Calculated properties

- VIrAl2 in Fm-3m: PBEsol bulk elastic modulus 187 GPa